According to r2SCAN meta-GGA, a regular Si-Si bond with added O near the interface of SiO2 on Si(001) (model 3) (1.6 Å into the Si from interface 1) (remark: one site in one model; not checked against measurements) has a reaction energy ΔE for passivation with a reservoir of O2 molecules (Fermi level in the middle of the silicon band gap, negative when exothermic) of -4.38 eV and a passivation reaction energy (negative if exothermic) from H2O, releasing H2 (Fermi level at mid-gap of Si) of -1.90 eV.